Crystal & Symmetry & System & Functional & Remark & Result \\
\hline
zinc-blende BP & F-43m & (110) surface, 4.8 Å film & GGA-PBE & doubtful: it includes the strain energy of another functional's geometry & E_surf 1.99 J/m2 \\
tetragonal WGeSi & I4mm, #107 & (1 0 0)-oriented surface, 8.2 Å film & GGA-PBE & - & N(E) within ~0.2 eV of EF 0.556 states/eV per atom \\